At the r²SCAN + T-matrix and Boltzmann transport level, Sb on Be's site in wurtzite BeO (space group P63mc) (charge +3, no free-carrier scattering, 1e20 defects/cm³, averaged over directions) (remark: this method missed its lab check on dopants that give free carriers; the defect's scattering is probably a little low; its structure depends on the supercell's size) shows a decrease in the lattice contribution to the thermal conductivity at 300 K of 70 % and a thermal resistivity increment ΔW (300 K) of 6.7 m K/kW.